BP(100) with a Bi₄Ge₃O₁₂(100) overlayer was studied in r2SCAN+rVV10 with HSE06 band edges, where its VBO (Bi₄Ge₃O₁₂ relative to BP) equals -2.66 eV.
RbTbSe₂(10-11) with a Ca₂SiO₄(100) overlayer was studied in r2SCAN+rVV10 with HSE06 band edges (remark: 4f levels left out), where its VBO (Ca₂SiO₄ relative to RbTbSe₂) equals -0.96 eV and its CBO (Ca₂SiO₄ relative to RbTbSe₂) equals 2.44 eV.
Within r2SCAN+rVV10 with HSE06 band edges, YF₃(101) with a BaO₂H₂(001) overlayer is found to have a VBO (BaO₂H₂ relative to YF₃) of 4.64 eV and a CBO (BaO₂H₂ relative to YF₃) of 0.81 eV.
Experiment gives the interface of Si with Ge a valence band offset of 0.2 eV (Ge's edge is the higher, (111) face, probably less accurate; Ge vacuum-deposited on cleaved Si(111) 2x1, UPS) and a conduction band offset of 0.12 eV (Si's edge is the higher, 298 K, n-n heterojunction, Ge grown on cleaved Si, capacitance-voltage). Within r2SCAN+rVV10, Si(111) with a Ge(111) overlayer (remark: not checked against measurements) is found to have a VBO (Ge relative to Si) of 0.76 eV and a CBO (Ge relative to Si) of 0.38 eV.
Within r2SCAN+rVV10 with HSE06 band edges, AlAs(111)A with a SnSe₂(0001) overlayer is found to have a VBO (SnSe₂ relative to AlAs) of -0.10 eV and a CBO (SnSe₂ relative to AlAs) of -0.81 eV.
LiZnN(110) with an AlInAs₂(112) [zincblende (110)] overlayer was studied in r2SCAN+rVV10 with HSE06 band edges, where its VBO (AlInAs₂ relative to LiZnN) equals 0.37 eV and its CBO (AlInAs₂ relative to LiZnN) equals -0.13 eV.
Within r2SCAN+rVV10 with HSE06 band edges, cubic C(100) with a monoclinic BiVO₄(010) overlayer is found to have a VBO (BiVO₄ relative to C) of -1.96 eV and a CBO (BiVO₄ relative to C) of -4.13 eV.
Within r2SCAN+rVV10 with HSE06 band edges, Fm-3m Mg2Si(111) on I41/amd TiO2(112) is found to have a VBO (Mg₂Si relative to TiO₂) of 3.45 eV and a CBO (Mg₂Si relative to TiO₂) of 0.39 eV.
Within r2SCAN+rVV10 with HSE06 band edges, Pm-3m Mg3NF3(100) on Pn-3m Cu2O(110) is found to have a VBO (Mg₃NF₃ relative to Cu₂O) of -1.32 eV and a CBO (Mg₃NF₃ relative to Cu₂O) of 2.21 eV.
KGa₃(112) with a GaSb(100) overlayer was studied in r2SCAN+rVV10 with HSE06 band edges, where its VBO (GaSb relative to KGa₃) equals 0.31 eV and its CBO (GaSb relative to KGa₃) equals 0.40 eV.
Within r2SCAN+rVV10 with HSE06 band edges, InGaAs₂(112) [zincblende (110)] with a GaSb(110) overlayer, fit 2 (remark: not checked against measurements) is found to have a VBO (GaSb relative to InGaAs₂) of 0.54 eV and a CBO (GaSb relative to InGaAs₂) of 0.60 eV.
P-3m1 Tm2O2S(01-11) on Cmc21 Si2N2O(110) was studied in r2SCAN+rVV10 with HSE06 band edges (remark: 4f levels left out), where its VBO (Tm₂O₂S relative to Si₂N₂O) equals -0.08 eV and its CBO (Tm₂O₂S relative to Si₂N₂O) equals -2.60 eV.
CuRhO₂(01-12) with a TlSe(211) overlayer was studied in r2SCAN+rVV10 with HSE06 band edges, where its VBO (TlSe relative to CuRhO₂) equals 0.40 eV and its CBO (TlSe relative to CuRhO₂) equals -1.37 eV.
Within r2SCAN+rVV10 with HSE06 band edges, SnO(001) with an InGaAs₂(001) [zincblende (100)] overlayer is found to have a VBO (InGaAs₂ relative to SnO) of 0.04 eV and a CBO (InGaAs₂ relative to SnO) of 0.35 eV.
Within HSE06 hybrid DFT, I-42d ZnSiAs2(101) on I-42d CuAlSe2(101), fit 2 (remark: this method missed its lab check) is found to have a VBO (ZnSiAs₂ relative to CuAlSe₂) of 0.97 eV and a CBO (ZnSiAs₂ relative to CuAlSe₂) of 0.35 eV.
YOF(01-12) with a SrZnF₄(112) overlayer was studied in r2SCAN+rVV10 with HSE06 band edges, where its VBO (SrZnF₄ relative to YOF) equals -2.25 eV and its CBO (SrZnF₄ relative to YOF) equals -1.25 eV.
Within r2SCAN+rVV10 with HSE06 band edges, PbS(100) with a 6H SiC(10-10) overlayer is found to have a VBO (SiC relative to PbS) of -1.35 eV.
SiSe₂(100) with a Cu₂ZnSiS₄(110) overlayer was studied in r2SCAN+rVV10 with HSE06 band edges, where its VBO (Cu₂ZnSiS₄ relative to SiSe₂) equals 0.90 eV and its CBO (Cu₂ZnSiS₄ relative to SiSe₂) equals 0.94 eV.
Within r2SCAN+rVV10 with HSE06 band edges, RbTbS₂(0001) with a SrZn₂P₂(0001) overlayer (remark: 4f levels left out) is found to have a VBO (SrZn₂P₂ relative to RbTbS₂) of -1.08 eV and a CBO (SrZn₂P₂ relative to RbTbS₂) of -2.76 eV.
Within r2SCAN+rVV10 with HSE06 band edges, P-3m1 Ba5Ta4O15(0001) on P63/mmc InGaO3(0001) is found to have a VBO (Ba₅Ta₄O₁₅ relative to InGaO₃) of 3.07 eV and a CBO (Ba₅Ta₄O₁₅ relative to InGaO₃) of 4.12 eV.
TaVO₅(100) with an InGaN₂(110) [wurtzite (10-10)] overlayer was studied in r2SCAN+rVV10 with HSE06 band edges, where its VBO (InGaN₂ relative to TaVO₅) equals 2.66 eV and its CBO (InGaN₂ relative to TaVO₅) equals 0.76 eV.
Within r2SCAN+rVV10 with HSE06 band edges, cubic GaN(110) with a SrAl₄O₇(001) overlayer is found to have a VBO (SrAl₄O₇ relative to GaN) of -0.96 eV and a CBO (SrAl₄O₇ relative to GaN) of 1.62 eV.
Within r2SCAN+rVV10 with HSE06 band edges, Fm-3m TbN(100) on P21/c La2SiO5(100) (remark: 4f levels left out) is found to have a VBO (TbN relative to La₂SiO₅) of 3.22 eV and a CBO (TbN relative to La₂SiO₅) of -2.29 eV.
InSb(110) with a GeSe(100) overlayer was studied in r2SCAN+rVV10 with HSE06 band edges, where its VBO (GeSe relative to InSb) equals -0.16 eV and its CBO (GeSe relative to InSb) equals 1.08 eV.